Calculated properties

* reaction CH3C(CH2)CHC(CH3)CH2O* → dmpd* + O* on Ru(0001), dmpd: 2,4-dimethylpentadienyl: rev-vdW-DF2 carbon-oxygen distance in the activated complex (bond being broken) 1.94 Å, magnitude of the imaginary frequency at the transition state in the rigid-slab approximation 442 cm⁻¹, q_ads(TS), net Bader charge -1.06 e, zero-point vibrational energy correction to the forward reaction barrier -0.07 eV
* the reaction CH3CO* → CH3C* + O* on Mo(111): rev-vdW-DF2 carbon-oxygen distance in the activated complex (bond being broken) 1.68 Å, magnitude of the imaginary frequency at the transition state in the rigid-slab approximation 330 cm⁻¹, q_ads(TS), net Bader charge -1.44 e, zero-point vibrational energy correction to the forward reaction barrier -0.07 eV